the bands' velocities (r2SCAN, with PBEsol's spin-orbit correction) predicts that ScIrSi in Pnma has an unscreened free-carrier plasma energy (r2SCAN meta-GGA, any SOC correction included) of 1.76 eV.
the bands' velocities (r2SCAN, with PBEsol's spin-orbit correction) predicts that rhombohedral YThN2 in No. 166 has an unscreened free-carrier plasma energy (r2SCAN meta-GGA, any SOC correction included) of 5.08 eV.
the bands' velocities (r2SCAN, with PBEsol's spin-orbit correction) gives cubic NaAuBi in No. 216 an unscreened free-carrier plasma energy (r2SCAN meta-GGA, any SOC correction included) of 4.18 eV.
the bands' velocities (r2SCAN, with PBEsol's spin-orbit correction) gives Hf2CoIn in C2/m an unscreened free-carrier plasma energy (r2SCAN meta-GGA, any SOC correction included) of 3.42 eV.
the bands' velocities (r2SCAN, with PBEsol's spin-orbit correction) gives hexagonal LaPt5 in No. 191 an unscreened free-carrier plasma energy (r2SCAN meta-GGA, any SOC correction included) of 4.12 eV.
the bands' velocities (r2SCAN, with PBEsol's spin-orbit correction) predicts that cubic Ti2ReRh in No. 225 has an unscreened free-carrier plasma energy (r2SCAN meta-GGA, any SOC correction included) of 2.59 eV.
the bands' velocities (r2SCAN, with PBEsol's spin-orbit correction) predicts that WNi9Ga2 in P4/mmm has an unscreened free-carrier plasma energy (r2SCAN meta-GGA, any SOC correction included) of 2.20 eV.
the bands' velocities (r2SCAN, with PBEsol's spin-orbit correction) predicts that trigonal Hf2Ti3N4 in No. 164 has an unscreened free-carrier plasma energy (r2SCAN meta-GGA, any SOC correction included) of 4.03 eV.